Calculated properties

compound  space group  system  theory  bond length r(C–N) in the defect centre [Å]  interatomic distance d_B–N from the defect B, averaged over 3 adjacent N atoms [Å]  total spin magnetic moment [μB]
beta-Si3N4  P63/m  B on Si's site next to C on N's site, charge +2, C1 symmetry  r2SCAN meta-GGA  1.342  1.487  0